Computed values

Q: What does r2SCAN+rVV10 give for the etch step (*O)SiF3 + PF5(g) → *OPF4 + SiF4(g) (PF5 breaking the last Si-O back bond; once the site has reacted with 2 HF) on amorphous SiO₂ surface with a coverage of 4.1 OH/nm² (Si site with initial Si-F bond lengths of 1.56, 1.57 and 1.57 Å and Si-O of 1.60 Å, cleavage of the 1.60 Å bond, 1.45 nm² surface cell) (remark: not checked against measurements; one patch of a glass that a learned potential made; one site of one small amorphous model; the surface is metastable, as it has a lower form)?
A: The adsorption energy E_ads before reaction (negative = exothermic) is -0.47 eV, the reaction energy from separated reactants to separated products is 0.09 eV, the ΔE_rxn (separated reactants → separated products, best site found) is -0.15 eV and the final-state energy relative to the separated reactants (products still adsorbed) is -0.28 eV.

Task: estimate the r2SCAN-D4/SMD//B3LYP-D4 result for the Si–O cleavage reaction of Si(OH)₃-OH with HF₂⁻ (solvent: water) (1 further explicit water, etchant at 1 mol/L, associative path) (remark: this method missed its lab check; with so few waters the separated reactants lie too high, so the etchant seems too reactive).
Answer: free energy of the pre-reaction complex with respect to the isolated reactants at 25 °C -2.1 kJ mol⁻¹, free energy of the Si–F bond-forming transition state TS1 relative to the isolated reactants at 25 °C 36.3 kJ mol⁻¹, ΔG(INT) vs. separated reactants (adduct, 25 °C) 17.3 kJ mol⁻¹, free energy of the second transition state (Si–O bond breaking and hydrogen transfer) with respect to the isolated reactants at 25 °C 19.8 kJ mol⁻¹ and relative free energy of the product complex (PC) at 25 °C, with the sum of the isolated reactants set to zero -11.8 kJ mol⁻¹

Task: estimate the LAK on r2SCAN geometries result for an O atom (bonded to 2 In, 1 Ga and 1 Zn; 2.95 Å from the defect) at an O vacancy holding one H (charge -1; as H on metal; the missing O was bonded to 3 In; nearest metals In at 1.6 Å, In at 2.1 Å, In at 2.2 Å, Ga at 2.9 Å and Ga at 3.5 Å) in non-crystalline InGaZnO₄ formed by cooling at 3 kelvin per picosecond (remark: such values missed their lab check; a learned potential made the glass; metals trap two of the electrons, and in HSE06 such forms are almost never as stable as charge +1).
Answer: NQCC C_Q for ¹⁷O -1.89 MHz

Q: What does RPBE-D3//r2SCAN+rVV10 give for adsorbed H₂O on Si(111):CH₃ with every surface Si site bearing one CH₃ (molecular adsorption, coverage 0.87 nm⁻²) (remark: not checked against measurements)?
A: The adsorption energy, defined as E(adsorbate/surface) − E(surface) − E(free adsorbate) is -0.12 eV.

Task: estimate the dielectric-dependent range-separated hybrid r2SCAN result for Mg-for-Sn substitution in a freestanding 1T-phase SnS₂ monolayer (remark: such values missed their lab check).
Answer: trap level E_t − E_v (0/2−) 2.28 eV, trap depth E_c − E_t (0/2−) 1.30 eV and (0/-2) charge transition level relative to the vacuum level -5.74 eV

Task: estimate the hybrid DFT (HSE06) result for substitutional Cu on the Se site in freestanding 2H-WSe₂ monolayer (remark: such sites, shapes and spins missed their lab check).
Answer: total spin magnetisation (q = +1) 0.0 μB, d(Cu–W) to the nearest neighbour at q = +1 2.65 Å, Bader charge on Cu (q = +1) 0.08 e, total spin magnetisation (q = 0) 1 μB, d(Cu–W) to the nearest neighbour at q = 0 2.62 Å and Bader charge on Cu (q = 0) 0.05 e

Task: estimate the transition-state theory on r2SCAN+rVV10 result for the reaction Mo(C6H6)2 → Mo(C6H6)* + C6H6* at a full inhibitor layer of butanethiol (bound by BuSH → C4H9* + S* + ½ H2; 2.7 per nm²) on pristine W(110) (at a gas pressure of 10 Pa, in a 1.48 nm² simulation cell) (remark: not checked against measurements; from a constrained structure, not a true saddle; the inhibitors move aside, over an unknown barrier; with estimated vibrations).
Answer: log10(ν / s⁻¹) of the reaction out of the adsorbed state at 250 °C 11.0 and log10 k_fwd (k_fwd in s⁻¹, adsorbed reactant) at 250 °C -6.7

Task: estimate the HSE06 on r2SCAN geometries result for an O atom (neighbours Ga at 1.83 Å (which has 4 O), Ga at 1.88 Å (4 O), Ga at 1.92 Å (5 O); 2.4 Å from the defect) at an O vacancy (charge 0; the missing O was bonded to 2 In and 2 Ga; nearest metals In at 1.9 Å, Ga at 2.2 Å, In at 2.3 Å, Ga at 2.4 Å and In at 2.9 Å) in amorphous In-Ga-Zn oxide (In:Ga:Zn = 3:2:1) (remark: such values missed their lab check; a learned potential made the glass).
Answer: NQCC C_Q for ¹⁷O 5.79 MHz and electric field gradient asymmetry parameter 0.48

Q: What does r2SCAN on r2SCAN+rVV10 geometries give for an F atom (in F3Ge; bonded to Ge, and to Cu of the surface; one of 2 alike) of reacted GeF4 (split into F3Ge (on Cu) and F (on Cu)) on bare Cu(111) surface (coverage = 1.14/nm2) (remark: other products may be lower)?
A: The ground-state Bader charge of F is -0.74 e, the atoms-in-molecules (AIM) charge on F with the core vacancy present and its charge counted is -0.04 e and the change in adsorbate Bader electron population from the ground state to the core-hole state (overestimates electron transfer) is 0.47.

Q: What does PBEsol ΔSCF on r2SCAN+rVV10 geometries give for a B atom (in B2H5; bonded to 3 H and B, and to N of the surface; one of 2 alike) of the adsorbed product of the step N-H* + B2H6 → N-B2H5* + H2 on NH₂/NH-terminated β-Si₃N₄(0001) with 6.0 NH₂ nm⁻² and 6.0 NH nm⁻² (coverage = 0.67/nm2) (remark: its lab check passed, but had no case like this; the product may have lower forms)?
A: The boron 1s ionisation energy referred to the adsorbate-free surface's vacuum level after calibration against a single measured line is 193.83 eV.

Q: What does RPBE ΔSCF on r2SCAN+rVV10 geometries give for a surface Rh atom (bonded to 9 Rh, and to C of the adsorbate; 0.1 Å above the adsorbate-free surface's top heavy atom; one of 3 alike) beside reacted Co(CO)3(NO) (split into C2CoNO3 (on Rh) and CO (on Rh)) on bare Rh(111) surface (coverage = 1.01/nm2) (remark: its lab check passed, but had no case like this; other products may be lower)?
A: The binding energy E_b of the rhodium 3d5/2 level with respect to the Fermi energy after calibration to one experimental line is 306.91 eV and the Rh 3d5/2 relative binding energy (substrate line set to zero) is -0.31 eV.

Task: estimate the a collision-limit estimate on r2SCAN-D4//PBE0-D3(BJ) result for the gas-phase reaction SiMe3(OEt) → SiMe3 + OEt (remark: not checked against measurements).
Answer: upper limit of log10 k∞ (k∞ in s⁻¹) at 200 °C -30.6, upper limit of log10 k∞ (k∞ in s⁻¹) at 300 °C -21.8 and upper limit of log10 k∞ (k∞ in s⁻¹) at 400 °C -15.6

Task: estimate the LC-ωPBE-D3(BJ)/SMD//B3LYP-D4 result for Ge–O bond cleavage in Ge(OH)₃-OGeH₃ (a cluster model of GeO₂) by HF together with H₃O⁺ in aqueous solution (1 M pre-complexed etchant, +3 explicit H2O, associative route) (remark: this method missed its lab check; the change with temperature is unreliable).
Answer: log10 of the Eyring rate constant per bond (s⁻¹) at 80 °C and 1 M preassociated etchant 4.9

Q: What does ωB97M-V//ωB97X-D3(BJ) give for gaseous RuCpMe(CO) (name: carbonyl(cyclopentadienyl)(methyl)ruthenium)?
A: The energy change on structural relaxation of the cation after vertical ionization is -0.47 eV and the anion relaxation energy (E_relaxed − E_neutral geometry) is -0.44 eV.

Q: What does HSE06 on r2SCAN+rVV10 geometries give for the 180° wall between polar domains on the (112̄0) plane of wurtzite BN (armchair wall separating inversion domains) (remark: not checked against measurements; small changes of the gap are unreliable)?
A: The theoretical energy band gap (of a single domain, on the supercell's k-mesh) is 6.5 eV, the theoretical energy band gap (with the walls, on the supercell's k-mesh) is 6.5 eV, the ΔE_v (relative to single domain) is -0.03 eV and the E_c − E_c(single domain) is -0.05 eV.

Task: estimate the B3LYP-D4/C-PCM with no outer waters result for [Sn(NH₃)(OH)(H₂O)₃]+ in water (roughly square pyramidal, singlet).
Answer: Sn–N(ammine) bond distance 2.374 Å, d(Sn–OH) 2.081 Å, shortest Sn–OH2 bond length 2.528 Å and longest Sn–water bond distance 2.899 Å